First-principles data

* TaNbVGe<sub>2</sub> (Pmc2<sub>1</sub>): DFT (r2SCAN) density 9.892 g/cm³, mean distance to the nearest neighbour 2.569 Å, lattice constant a 3.428 Å, lattice constant b 6.707 Å, lattice constant c 6.865 Å, mean distance from Nb to its 6 nearest neighbours 2.679 Å
* Cr<sub>2</sub>AgS<sub>4</sub> (C2/m), (001) face, 15.8 Å film: DFT-PBEsol mean distance to the nearest neighbour 2.270 Å, distance between the film's outermost nuclei 15.56 Å, shortest distance between two atoms 2.073 Å